Simulation summary

HISS predicts that a Si dangling bond (backed by three O) with added Br near the interface of SiO2 on Si(001) (3.1 Å deep in a-SiO2, measured from interface 1) (remark: one site in one model; the site was built around H, so may be tight; a lower structure may be missing; not checked against measurements) has an E_bind of Br (isolated-atom reference, positive = stable against loss of the atom), same charge 0 with and without the atom of 4.29 eV, a binding energy relative to an isolated Br atom with the Fermi level at the Si valence band maximum (positive = bound) of 3.87 eV, a binding energy relative to an isolated Br atom with the Fermi level at Si midgap (positive = bound) of 4.29 eV and an E_bind (isolated Br atom reference, E_F = E_CBM(Si), > 0 if bound) of 4.29 eV.